{"formula": "zinc-blende HgSe", "sg": "#216", "case": "+3.6% shear strain between [110] and [001]", "xc": "AM05", "strain energy [meV/atom]": 2.365, "shear stress τ [GPa]": 0.726}
{"formula": "Mn6Ge2P", "sg": "P-62m", "case": "no spin", "xc": "PBEsol", "total energy relative to the ferromagnetically initialized calculation [meV per Mn atom]": 199.6}
{"formula": "ordered SiS₁.₅Se₀.₅", "sg": "#1", "case": "P1 order", "xc": "r²SCAN+D3(BJ)", "V/N [Å3/atom]": 25.3}
{"formula": "ordered Sn₀.₇₅Ge₀.₂₅O₂", "sg": "#71", "case": "-1.6% biaxial strain in the (001) plane", "xc": "HSE06", "maximum first-shell bond length around oxygen [Å]": 2.080, "εzz (z normal to the (001) plane) [%]": 0.535}
{"formula": "SrPdPO6", "sg": "P312", "xc": "PBEsol", "min. optical phonon freq. at Γ (imag. as negative) [cm-1]": 125.5}
{"formula": "PbAt₂", "sg": "#166", "xc": "HSE06", "theoretical energy gap [eV]": 2.07}
{"formula": "HfFeCd₄", "sg": "#216", "xc": "SevenNet-l3i5 (machine-learned potential)", "remark": "not the ground state", "formation enthalpy [eV/atom]": 0.43}
{"formula": "TaW₇", "sg": "#123", "xc": "PET-MAD-S 1.6 (machine-learned potential)", "bulk modulus B [GPa]": 221}